{"compound": "Sc2TaNbO8", "space_group": "Immm", "method": "B1WC", "remark": "doubtful: it includes the strain energy of another functional's geometry", "energy of mixing from ScTaO4 and ScNbO4 in the Cmmm structure [meV/atom]": 0.161}